## Ba2AuP (R3m)
SevenNet-0 (machine-learned potential) results
G<sub>VRH</sub>: 11.31 GPa
isotropic Young's modulus in the Voigt–Reuss–Hill (VRH) scheme: 28.96 GPa
C11: 35.42 GPa
C12: 12.31 GPa
C13: 16.41 GPa
C33: 37.44 GPa